Simulation summary

With sX-LDA, we obtain for B1 strontium oxide (+1.2% shear strain between [001] and [110]) a lowest optical phonon at the zone centre (negative if imaginary) of 239.9 cm⁻¹.
With PBEsol, we obtain for RuCuSn (P4/nmm, No. 129) a lowest optical phonon at the zone centre (negative if imaginary) of 72.19 cm⁻¹.
With r2SCAN, we obtain for Tl2CdZnF6 (Fm-3m) (on the lattice of Cs2CdZnF6) a lowest optical phonon at the zone centre (negative if imaginary) of 26.94 cm⁻¹.
Calculations on BaTiAs2 (P63/mmc) with SevenNet-0 (machine-learned potential) yield a lowest optical phonon at the zone centre (negative if imaginary) of 51.37 cm⁻¹.